{"formula": "a shorted capacitor of polar (Pca21) Hf0.5Zr0.5O2 (001) between V(110) electrodes", "case": "8 cation planes thick, ordered alloy, bcc V strained to fit the film, abrupt single-domain model, polarization counted from cubic fluorite, polarized from bottom to top, with one O moved from the film's outermost layer into the electrode at the top interface, one per 79 Å², neutral cell, planes counted from the interface that the polarization points away from", "xc": "r2SCAN+rVV10", "remark": "not checked against measurements", "local band energy relative to E_F in cation plane 7, with the defect minus without [eV]": 0.02, "local band energy relative to E_F in cation plane 8, with the defect minus without [eV]": 0.07}